Simulation summary

Task: estimate the r²SCAN+rVV10 result for C4H2N5NaO [No. 14].
Answer: effective hole mass parallel to a 20 m0

Task: estimate the r²SCAN result for LiSrSmS3 [No. 12].
Answer: dNN(Li–S) 2.50 Å, dNN(Sm–S) 2.76 Å and dNN(Sr–S) 2.99 Å

Q: What does r²SCAN+U+rVV10 give for KZnCrCl6 [No. 163]?
A: The effective mass of electrons is 22.00 m0.

Task: estimate the r²SCAN+U result for Cu(PF6)F [No. 74].
Answer: dNN(P–F) 1.58 Å and dNN(Cu–F) 1.84 Å